- GaIn3Te4 (space group P3m1, trigonal), (0001) biaxial strain, ε∥ = -3%, ε⊥ = 0: PBE+D3(BJ) orientationally averaged effective hole mass (harmonic average) 0.199 mₑ, strain energy per atom 16.14 meV per atom, mean biaxial stress (tension positive) -2.568 GPa
- 1T-tin(IV) selenide (space group P-3m1, trigonal): LDA orientationally averaged effective hole mass (harmonic average) 0.936 mₑ